DFT results

acid dissociation [PdCl(H2O)3]⁺ ⇌ [PdCl(OH)(H2O)2] + H⁺ in water; r2SCAN-D4/SMD//B3LYP-D4 with no outer waters and a literature proton hydration energy (remark: the same calculation in ωB97M-V/SMD missed its lab check; the method's mean absolute error on like measurements is 4.0 log units); pKa value at 25 °C 0.2
protolytic equilibrium [TaF(OH)4(H2O)] ⇌ [TaF(OH)5]⁻ + H⁺ in aqueous medium; ωB97M-V/C-PCM//B3LYP-D4 with no outer waters and a literature proton hydration energy (remark: the same calculation in ωB97M-V/SMD missed its lab check); pKa value at 25 °C 2.7
protolytic equilibrium [W(OH)4(H2O)2] ⇌ [W(OH)5(H2O)]⁻ + H⁺ in aqueous medium; ωB97M-V/C-PCM//B3LYP-D4 with no outer waters and a literature proton hydration energy (remark: the same calculation in ωB97M-V/SMD missed its lab check); pKa value at 25 °C 8.7
[Ga(C2H3O2)(H2O)5]²⁺(aq) ⇌ [Ga(C2H3O2)(OH)(H2O)4]⁺(aq) + H⁺(aq), ligand, in any protonation state: acetate; r2SCAN-D4/SMD//B3LYP-D4 with no outer waters and a literature proton hydration energy (remark: the same calculation in ωB97M-V/SMD missed its lab check; the method's mean absolute error on like measurements is 4.0 log units); pKa value at 25 °C -0.4
reaction [Al(NH2OH)(H2O)5]³⁺ ⇌ [Al(NH2OH)(OH)(H2O)4]²⁺ + H⁺ in aqueous solution, ligand, in any protonation state: hydroxylamine; r2SCAN-D4/SMD//B3LYP-D4 with 12 explicit outer waters (remark: the same calculation in ωB97M-V/SMD missed its lab check; the method's mean absolute error on like measurements is 2.6 log units); pKa value at 25 °C 4.5
reaction [Mn(H2O)6]³⁺ ⇌ [Mn(OH)(H2O)5]²⁺ + H⁺ in aqueous solution; r2SCAN-D4/SMD//B3LYP-D4 with no outer waters and a literature proton hydration energy (remark: the same calculation in ωB97M-V/SMD missed its lab check; the method's mean absolute error on like measurements is 4.0 log units); pKa value at 25 °C -13.6
acid dissociation [Ti(OH)2(H2O)4]⁺ ⇌ [Ti(OH)3(H2O)3] + H⁺ in water; r2SCAN-D4/SMD//B3LYP-D4 with 12 explicit outer waters (remark: the same calculation in ωB97M-V/SMD missed its lab check; the method's mean absolute error on like measurements is 2.6 log units); pKa value at 25 °C 6.5
ionization of aqueous C3H7NO2 to C3H6NO2⁻ and H⁺, ligand, in any protonation state: L-alaninate; ωB97M-V/C-PCM//B3LYP-D4 with no outer waters and a literature proton hydration energy (remark: the same calculation in ωB97M-V/SMD missed its lab check); pKa value at 25 °C 9.8